DFT results

Calculations on the N_i defect in hafnium zirconate (HfZrO4) (#7) (overall spin moment 0 μB when the defect charge is +5, 1 μB when it is +4, metastable arrangement when it is +4) with r²SCAN (remark: a lower electronic state was found; one charge is never the lowest (negative U); an unsure charge correction; one vibration describes it poorly; one charge would lose its carrier to a band; a lower structure may be missing; from an extrapolated curve; such values missed their lab check) yield a Huang Rhys factor (charge +4, from the geometry of charge +5) of 120.

With DD-r2SCAN, we obtain for the B_Si–C_i center in elemental silicon-I (total magnetization (μB): 0 for q = +1, 1 for q = 0) (remark: one vibration describes it poorly; such values missed their lab check) a Huang Rhys factor (charge +1, from the geometry of charge 0) of 1.7, an effective phonon energy (charge +1, along the +1/0 configuration coordinate) of 46 meV, a Huang Rhys factor (charge 0, from the geometry of charge +1) of 21 and an effective phonon energy (charge 0, along the +1/0 configuration coordinate) of 47 meV.

With HISS, we obtain for the B_Be defect in alpha-beryllia (total magnetization (μB): 0 for q = +1, 1 for q = 0) (remark: one charge is never the lowest (negative U); one vibration describes it poorly; such values missed their lab check) a Huang Rhys factor (charge +1, from the geometry of charge 0) of 35, an effective phonon energy (charge +1, along the +1/0 configuration coordinate) of 111 meV, an effective phonon energy (charge 0, along the +1/0 configuration coordinate) of 75 meV and an emission width at 0 K (hole capture at charge 0) of 1.00 eV.

Calculations on the Bi_Si defect in disilicon dinitride oxide (Si2N2O) (#36) (overall spin moment 1 μB when the defect charge is -2, 0 μB when it is -3, metastable arrangement when it is -2) with DD-r2SCAN (remark: it has rearranged away from the named sites; one charge is never the lowest (negative U); the same atoms are lower as another defect; one vibration describes it poorly; such values missed their lab check) yield a Huang Rhys factor (charge -2, from the geometry of charge -3) of 73, an effective phonon energy (charge -2, along the -2/-3 configuration coordinate) of 15 meV, a Huang Rhys factor (charge -3, from the geometry of charge -2) of 76, an effective phonon energy (charge -3, along the -2/-3 configuration coordinate) of 21 meV and an emission width at 0 K (hole capture at charge -3) of 0.44 eV.

Calculations on the Be_Zr defect in baddeleyite (zirconium oxide) (overall spin moment 0 μB when the defect charge is 0, 1 μB when it is -1, metastable arrangement when it is -1) with HISS (remark: it has rearranged away from the named sites; the same atoms are lower as another defect; a lower electronic state was found; one charge is never the lowest (negative U); one vibration describes it poorly; from an extrapolated curve; such values missed their lab check) yield a Huang Rhys factor (charge -1, from the geometry of charge 0) of 98.

With r²SCAN, we obtain for S on O's site next to Zr on Si's site in α-quartz SiO2 (P3221) (net spin 1 μB at charge -1 and 0 μB at charge -2) (remark: it has rearranged away from the named sites; one vibration describes it poorly; such values missed their lab check) a Huang Rhys factor (charge -1, from the geometry of charge -2) of 100, an effective phonon energy (charge -1, along the -1/-2 configuration coordinate) of 17 meV, an effective phonon energy (charge -2, along the -1/-2 configuration coordinate) of 26 meV and an emission width at 0 K (hole capture at charge -2) of 0.60 eV.